[r²SCAN] InSbO3 in R3m, no. 160: formation energy = -1.60 eV/atom
[HSE06+D3(BJ)] CaCdF2Cl2 in P2/m, no. 10: formation energy = -2.61 eV/atom